Calculated properties

When the (11-23) surface of GaSnO3 (P-31m) is calculated with DFT (PBEsol), the surface energy is 0.8 J/m2.